When MgInAlO4 (Imma) is calculated with SCAN0, the calculated band-gap energy is 5.43 eV.